- SnAg₃ (Fm-3m): SCAN density of states within about 0.2 eV of the Fermi energy 0.219 states/eV per atom, mean Fermi velocity ⟨vF⟩ 11.93 10⁵ m/s
- TaMo2CrN4 (P-6m2): r2SCAN meta-GGA density of states within about 0.2 eV of the Fermi energy 0.464 states/eV per atom
- CaBaSi₄ (P2/m), +2% [010] uniaxial strain, lateral dimensions fixed: DFT (PBE) density of states within about 0.2 eV of the Fermi energy 0.206 states/eV per atom, strain energy 3.532 meV per atom, σ (uniaxial, tension positive) 2.313 GPa
- Ti3V2N5 (R-3m), at 20 GPa: r2SCAN meta-GGA (remark: doubtful) density of states within about 0.2 eV of the Fermi energy 0.447 states/eV per atom
- Li3NbAs2Cl2 (Fmm2), at 3 GPa: revPBE (remark: doubtful) density of states within about 0.2 eV of the Fermi energy 0.361 states/eV per atom
- In₂PBi (R3m): LAK density of states within about 0.2 eV of the Fermi energy 0.114 states/eV per atom
- Ag₃Pd₃Fe₂ (P4mm): LAK density of states within about 0.2 eV of the Fermi energy 0.775 states/eV per atom, spin polarization around the Fermi energy -67.57 %, largest local spin magnetic moment μ_spin 3.493 μ_B
- WSnS₃Se (P3m1): r²SCAN+rVV10 density of states within about 0.2 eV of the Fermi energy 0.248 states/eV per atom
- chromium disulfide (CrS₂) (P-3m1): DFT-LDA density of states within about 0.2 eV of the Fermi energy 0.758 states/eV per atom, mean Fermi velocity ⟨vF⟩ 2.351 10⁵ m/s, spin polarization around the Fermi energy 86.83 %, largest local spin magnetic moment μ_spin 2.263 μ_B
- Nb₂Si₂CGe₃ (Amm2): DFT (PBEsol) density of states within about 0.2 eV of the Fermi energy 0.642 states/eV per atom
- WNbS3Se, sheet, +0.75% uniaxial strain in its plane, at right angles to a shortest lattice vector: GFN1-xTB (tight binding) density of states within about 0.2 eV of the Fermi energy 0.758 states/eV per atom, strain energy 0.415 meV per atom, uniaxial membrane stress (negative in compression) 0.535 N/m
- CoFeB₂ (I-4m2): DFT (PBEsol) density of states within about 0.2 eV of the Fermi energy 0.563 states/eV per atom, spin polarization around the Fermi energy -43.19 %, largest local spin magnetic moment μ_spin 1.467 μ_B
- WMoN₂ (P-6m2): optB88-vdW density of states within about 0.2 eV of the Fermi energy 0.532 states/eV per atom
- AlAuBi₂Se₅ (P3m1), keeping the Y₂AuAlSe₅ lattice: LAK (remark: doubtful) density of states within about 0.2 eV of the Fermi energy 0.080 states/eV per atom
- NbRuN (P3m1): DFT (PBEsol) density of states within about 0.2 eV of the Fermi energy 0.682 states/eV per atom, mean Fermi velocity ⟨vF⟩ 4.248 10⁵ m/s
- ReTaS₂Se₂ (R3m): DFT-LDA density of states within about 0.2 eV of the Fermi energy 0.597 states/eV per atom
- Sn₂Si₃C₄Ge (Cm), +3% biaxial strain parallel to (001), zero out-of-plane strain: r2SCAN meta-GGA (remark: doubtful: the k-mesh, or the interpolation on it, may be too coarse) density of states within about 0.2 eV of the Fermi energy 0.078 states/eV per atom
- SnMgS₂ (P4/mmm): revPBE+D3(BJ) density of states within about 0.2 eV of the Fermi energy 0.059 states/eV per atom
- cobalt monogermanide (CoGe) (P6₃/mmc): LAK density of states within about 0.2 eV of the Fermi energy 0.884 states/eV per atom
- Sn₂Cu₃Ag₃ (Pm), -0.75% isotropic strain within the (001) plane: vdW-DF-C09 density of states within about 0.2 eV of the Fermi energy 0.226 states/eV per atom
- AlMn₆BSb (P-6): DFT (PBE) density of states within about 0.2 eV of the Fermi energy 0.987 states/eV per atom, spin polarization around the Fermi energy 33.22 %, largest local spin magnetic moment μ_spin 2.453 μ_B
- GeZrCSn (P3m1): r2SCAN meta-GGA density of states within about 0.2 eV of the Fermi energy 0.542 states/eV per atom
- L12 AuAg3 (Pm-3m): DFT-LDA density of states within about 0.2 eV of the Fermi energy 0.262 states/eV per atom
- AuCu3-type Pd₃Sc: r²SCAN+rVV10 density of states within about 0.2 eV of the Fermi energy 0.584 states/eV per atom, mean Fermi velocity ⟨vF⟩ 4.066 10⁵ m/s, G_VRH 68.54 GPa, Hill Young's modulus EH 180.9 GPa, C11 224.8 GPa, C12 138.6 GPa
- MoHfSeTe₃ (P3m1), keeping the TiMoSeTe₃ lattice: rev-vdW-DF2 density of states within about 0.2 eV of the Fermi energy 0.374 states/eV per atom
- RuPbO₃ (Pm-3m): DFT-LDA density of states within about 0.2 eV of the Fermi energy 0.928 states/eV per atom, spin polarization around the Fermi energy 3.37 %, largest local spin magnetic moment μ_spin 0.345 μ_B
- TiWO₄ (Cmmm), at 6 GPa: r2SCAN meta-GGA density of states within about 0.2 eV of the Fermi energy 0.569 states/eV per atom
- W₃GeSi₅ (Fmm2), uniaxially strained by -3% along [001]: PBE+SOC (remark: doubtful) density of states within about 0.2 eV of the Fermi energy 0.085 states/eV per atom
- Cr₃Mo (Cmmm), uniaxially strained by +2% along [010]: DFT (PBE) density of states within about 0.2 eV of the Fermi energy 0.785 states/eV per atom, mean Fermi velocity ⟨vF⟩ 4.678 10⁵ m/s
- Cd₂K₄CS₂ (P4/mmm), at 1.5 GPa: DFT (PBEsol) density of states within about 0.2 eV of the Fermi energy 0.475 states/eV per atom
- tantalum(III) nitride (TaN) (P-62m), +1.6% [0001] uniaxial strain, lateral dimensions fixed: RPBE density of states within about 0.2 eV of the Fermi energy 0.096 states/eV per atom
- C15 V₂Hf, +2% isotropic strain within the (001) plane: rSCAN density of states within about 0.2 eV of the Fermi energy 2.076 states/eV per atom